First-principles data

Within r²SCAN+rVV10//rev-vdW-DF2, CH₃CH₂OH* → CH₃CHOH* + H* on Rh(111) precovered with 3.0 CH₂CHCH₂/nm² (supercell area of 1.01 nm²) (remark: not checked against measurements; the slab's lower magnetic state isn't used) is found to have a reaction energy (each species adsorbed separately) of 0.06 eV.
The etch step (*N)SiF3 + HCl(g) → *NH + SiClF3(g) (HCl breaking the last Si-N back bond; once the site has reacted with 2 HF; the site also has a dative bond to *NH2) on Si₃N₄ (amorphous, surface NH₂: 4.3 nm⁻², surface NH: 4.3 nm⁻²) (Si site, nearest neighbors before the step: F 1.61 Å, F 1.61 Å, F 1.63 Å, N 1.73 Å, N 2.15 Å, bond broken: 1.73 Å, cell area: 1.16 nm²) was studied in rev-vdW-DF2//r²SCAN+rVV10 (remark: not checked against measurements; its edge-sharing tetrahedra may be unusually reactive; one patch of a glass that a learned potential made; one site of one small amorphous model; the surface is metastable, as it has a lower form), where its reaction energy (from the separated reactants to the separated products) equals 0.05 eV.
the reaction H2O* → OH* + H* on Al/Rh-terminated RhAl(110) precovered with 3.0 AlCl per nm² (1.01 nm² cell) was studied in optB88-vdW//rev-vdW-DF2 (remark: not checked against measurements; the search may have missed a lower arrangement of the layer), where its reaction energy (each species adsorbed separately) equals -0.33 eV.
the surface reaction SiH₄* → SiH₃* + H* on silicon-terminated NbSi₂(10-12) precovered with 3.9 N(CH₃)₂/nm² (supercell area of 1.53 nm²) was studied in RPBE//rev-vdW-DF2 (remark: not checked against measurements; the layer rearranges into a higher form than its reference, and a lower one may exist; it may split as it lands), where its reaction energy (each species adsorbed separately) equals -0.45 eV.
Within RPBE//rev-vdW-DF2, the bond-breaking step that turns adsorbed SiFI₂ into adsorbed SiFI plus iodine adatom on Si/Ti-terminated Ti₅Si₃(0001) (remark: not checked against measurements; the program warned about an electronic state) is found to have a reaction energy (each species adsorbed separately) of -1.26 eV.
the bond-breaking step that turns adsorbed SiH₂I into adsorbed SiH₂ plus iodine adatom on Co/Si-terminated CoSi₂(110) was studied in RPBE//rev-vdW-DF2 (remark: not checked against measurements), where its reaction energy (each species adsorbed separately) equals -0.22 eV.
Within RPBE//rev-vdW-DF2, the reaction Ir(CH2CHCHCH2)(Cp)* + O* → Ir(CH2CHCHCH)(Cp)* + OH* on Ir(100) (remark: this method puts whole depositions too far uphill) is found to have a reaction energy (each species adsorbed separately) of -3.22 eV.
the reaction Hf(NH3)Cp2Cl* → Hf(NH3)Cp2* + Cl* on Hf/N-terminated HfN(100) was studied in optB88-vdW//rev-vdW-DF2 (remark: this method puts whole depositions too far uphill), where its reaction energy (each species adsorbed separately) equals -1.09 eV.
Within rev-vdW-DF2, the reaction AlH(EtCp)* → Al(EtCp)* + H* on Al-terminated NiAl(100) (remark: this method puts whole depositions too far uphill; an adsorbate's ring lies on the surface, and has nearly left its metal) is found to have a reaction energy (each species adsorbed separately) of 0.03 eV.
Within r²SCAN+rVV10//rev-vdW-DF2, the dissociative step H₂* → 2 H* on the Ru(10-15) slab precovered to 2.4 Me-amd nm⁻² (1.69 nm² cell, Me-amd: N,N'-dimethylacetamidinate) (remark: not checked against measurements; an adsorbed state may be short-lived; it may split as it lands) is found to have a reaction energy (each species adsorbed separately) of -0.77 eV.
Within optB88-vdW//rev-vdW-DF2, the MoF₅ + SiI₃ → MoF₄ + SiFI₃ reaction with all species adsorbed on Si-terminated Mo₅Si₃(110) (remark: this method puts whole depositions too far uphill) is found to have a reaction energy (each species adsorbed separately) of 0.88 eV.
Within r²SCAN+rVV10//rev-vdW-DF2, the step CHCHCH* → C₂H₂* + CH* on the (131) surface of C54-TiSi₂ (a < b < c) with Si/Ti termination (remark: not checked against measurements) is found to have a reaction energy (each species adsorbed separately) of -0.16 eV.
the CH₃CH(CH₃)CH₃* → CH₃CH(CH₂)CH₃* + H* step on Al-terminated D0₂₃-ZrAl₃(110) was studied in rev-vdW-DF2 (remark: not checked against measurements), where its reaction energy (each species adsorbed separately) equals 0.19 eV.
Within RPBE//rev-vdW-DF2, the reaction BHN(C(CH3)(NCH3))(CH3)* → Me-amd* + BH* on Co(0001) (Me-amd: N,N'-dimethylacetamidinate) (remark: not checked against measurements) is found to have a reaction energy (each species adsorbed separately) of 0.21 eV.
Within rev-vdW-DF2 on r²SCAN+rVV10 geometries, the reaction Nb-O + HBr → Nb-Br + H-O of one molecule with one Nb-O bond in amorphous Nb2O5 (at one 2.09 Å bond picked for a low transition state, with the attacked Nb bonded to 5 O, and the leaving O to 2 Nb at an angle of 127° to the bond) (remark: the same calculation in r2SCAN+rVV10 missed its lab check on reaction energies; a learned potential made the glass; other bonds change too; the search is unsure in glasses with a metal; the molecule falls apart with no barrier; the attacked bond doesn't fully break) is found to have a reaction energy (from the free gas and the empty glass, negative if favourable) of -0.98 eV.
Within HSE06-D3(BJ)//r²SCAN+rVV10, the reaction Br* + H* → HBr(g) (recombinative desorption) at two top atoms that face each other across a trough (Ge-Br and Ge-H) on Si(110) with H termination away from the reaction site (1.25 nm² supercell) (remark: not checked against measurements) is found to have a reaction energy (to the separated products) of 2.67 eV.
The etch step (*Ge)2(*SiF)SiF + F(g) → (*Ge)(*SiF)SiF2 + *Ge• (F• breaking the Si-Ge back bond, from the Si side; Ge in place of two of the site's Si neighbours) on silicon (100)-(2×1) with a single fluorine on each dimer atom (1.18 nm² supercell) was studied in RPBE//r²SCAN+rVV10 (remark: not checked against measurements; its electronic state is in doubt), where its reaction energy (from the separated reactants to the product) equals -3.55 eV.
the step Si₂H₆* + I* → SiH₃SiH₂* + HI* on Mo(321) with a preadsorbed I coverage of 5.4 nm⁻² (supercell area of 1.11 nm²) was studied in rev-vdW-DF2 (remark: not checked against measurements; the layer rearranges into a higher form than its reference, and a lower one may exist; an adsorbed state may be short-lived; it may split as it lands; an adsorbate has partly split), where its reaction energy (each species adsorbed separately) equals 0.37 eV.
The reaction PH2C(CH3)3(g) → PHC(CH3)3* + H* (dissociative adsorption) at the two atoms of one dimer (bare As and bare As) on clean GaAs(001)(2×4)-β2 (first-layer dimer, supercell area 2.55 nm²) was studied in ωB97M-V//r²SCAN+rVV10 (remark: not checked against measurements), where its reaction energy (from the separated reactants to the product) equals -0.28 eV.
the reaction iPr-amd* → CH3CH(CH3)NC(CH2)NCH(CH3)CH3* + H* on Al/Cu-terminated η2-CuAl(001) (axes b < c < a) (iPr-amd: N,N'-diisopropylacetamidinate) was studied in RPBE//rev-vdW-DF2 (remark: not checked against measurements), where its reaction energy (each species adsorbed separately) equals 0.72 eV.
The reaction O-H* + O-Fe(C5H5)* → (O)2Fe* + CpH (later ligand exchange; following O-H* + FeCp2 → O-Fe(C5H5)* + CpH; the grafted Fe is bonded to one O and one OH of the surface) on OH-covered a-SiO₂ with 4.1 OH nm⁻² (1.45 nm² supercell) was studied in RPBE//r²SCAN+rVV10 (remark: not checked against measurements; may be largely strain; one patch of a glass that a learned potential made), where its reaction energy (to the separated products) equals 0.67 eV.
Within rev-vdW-DF2//r²SCAN+rVV10, the reaction N-Ta(NtBu)(NEt2)2* + H → N-Ta(NtBu)(NEt2)(NEtCHMe)* + H2 (hydrogen abstraction by a radical; following N-H* + Ta(NtBu)(NEt2)3 → N-Ta(NtBu)(NEt2)2* + HNEt2; the grafted Ta is bonded to one N of the surface) on θ-TaN(0001), with a full layer of NH in the places of the next N (0.89 nm² supercell) (remark: not checked against measurements; a structure isn't fully relaxed; its electronic state is in doubt) is found to have a reaction energy (from the separated reactants to the separated products) of -1.05 eV, a reaction energy (from the separated reactants to the separated products, at the best site found) of -2.22 eV and a reaction energy (from the separated reactants to the adsorbed products, before desorption) of -1.08 eV.
Within r²SCAN on r²SCAN+rVV10 geometries, the reaction Zn-O + CH3OH → Zn-OCH3 + H-O of one molecule with one Zn-O bond in amorphous phase of InGaZnO₄ (one reaction site chosen for a low transition state: 1.97 Å bond, attacked Zn 4-fold coordinated by O, leaving O linked to 2 Zn and 2 In, making angles of 84°, 113° and 166° with the bond) (remark: the same calculation in r2SCAN+rVV10 missed its lab check on reaction energies; a learned potential made the glass; other bonds change too; the search is unsure in glasses with a metal) is found to have a reaction energy (from the free gas and the empty glass, negative if favourable) of 0.98 eV.
the bond-scission step SiI₃N(C(CH₃)(NCH₃))(CH₃)* -> SiI₂N(C(CH₃)(NCH₃))(CH₃)* + I* on Ni/Si-terminated NiSi(010) in the b < a < c axis setting was studied in r²SCAN+rVV10//rev-vdW-DF2 (remark: not checked against measurements; a lower, chelated state may have been missed), where its reaction energy (each species adsorbed separately) equals -1.79 eV.
Within HSE06-D3(BJ)//r²SCAN+rVV10, the ligand transfer Cl* + Si(CH3)3(NMe2) → NMe2* + SiCl(CH3)3, which hands NMe2 to a top Hf atom (originally bonded to 4 O and 3 Cl) on chlorinated m-HfO₂(-111) with 9.2 Cl/nm² (1.31 nm² supercell) (remark: not checked against measurements; a far lower form of the product probably exists; includes the strain of a crowded layer) is found to have a reaction energy (from the separated reactants to the adsorbed products, before desorption) of 0.95 eV.
Within r²SCAN+rVV10//rev-vdW-DF2, the elementary step Al(acac)(CH₃)* → Al(CH₃)* + acac* on Pt(111) (acac: acetylacetonate) (remark: this method puts whole depositions too far uphill) is found to have a reaction energy (each species adsorbed separately) of 1.21 eV.
the reaction SiH2Cl2* → SiH2Cl* + Cl* on Si-terminated MnP-type RhSi(011) (axes b < a < c) precovered with 8.8 Cl per nm² (supercell area of 1.58 nm²) was studied in RPBE//rev-vdW-DF2 (remark: not checked against measurements; the layer rearranges into a higher form than its reference, and a lower one may exist; an adsorbed state may be short-lived), where its reaction energy (each species adsorbed separately) equals 1.66 eV.
The reaction B-C + HBr → B-Br + H-C of one molecule with one B-C bond in Si₂₈B₂₄N₅₄C₈H₁₀ model of amorphous SiBCN with 8 at.% hydrogen (at one 1.61 Å bond picked for a low transition state and for a low product, with the attacked B bonded to 2 N and 1 C, and the leaving C to 4 B at angles of 109°, 111° and 118° to the bond) was studied in PBE0-D3(BJ) on r²SCAN+rVV10 geometries (remark: the same calculation in r2SCAN+rVV10 missed its lab check on reaction energies; the glass is a bond-switching model; this glass's gap and easiest reactions may be those of defects), where its reaction energy (from the free gas and the empty glass, negative if favourable) equals -1.64 eV.
The etch step *SbH2 + *SbH → *Sb + SbH3(g) (SbH3 forming from SbH2 and a neighbouring SbH; once the site has reacted with 3 HCl) on unpassivated GaSb(110) surface (cell area 1.58 nm²) was studied in RPBE//r²SCAN+rVV10 (remark: not checked against measurements; other bonds change too; the initial surface may have a lower form), where its reaction energy (to the separated products) equals 0.66 eV, its reaction energy (to the separated products, at the best site found) equals -0.05 eV and its reaction energy (to the adsorbed products, before desorption) equals 0.86 eV.
The reaction Si-Si + HBr → Si-Br + H-Si of one molecule with one Si-Si bond in glassy SiO_x at x = 1.75 (Si₄₀O₇₀ structural model) (one typical bond, r = 2.38 Å, attacked Si with CN_O = 3 and CN_Si = 1, leaving Si with CN_O = 3 and CN_Si = 1, leaving-atom angles to the bond 107°/108°/118°) was studied in r²SCAN on r²SCAN+rVV10 geometries (remark: the same calculation in r2SCAN+rVV10 missed its lab check on reaction energies; the glass is a bond-switching model), where its reaction energy (from the free gas and the empty glass, negative if favourable) equals 0.74 eV.
Within HSE06-D3(BJ)//r²SCAN+rVV10, the reaction O-H* + WF6 → O-WF5* + HF (first ligand exchange) on hydroxylated cubic bixbyite In₂O₃(111) with 3.4 bridging OH groups per nm² (1.78 nm² supercell) (remark: not checked against measurements) is found to have a reaction energy (from the separated reactants to the separated products, at the best site found) of -1.72 eV.
Within rev-vdW-DF2//r²SCAN+rVV10, the reaction SnCl3* + H* → SnCl2* + HCl(g) (elimination from an adsorbed fragment; the group's Cl leaves with the other site's H) at two bonded surface atoms (Ge-SnCl3 and Ge-H) on otherwise H-covered Ge(110) (1.36 nm² cell) (remark: not checked against measurements) is found to have a reaction energy (to the separated products, at the best site found) of 0.78 eV.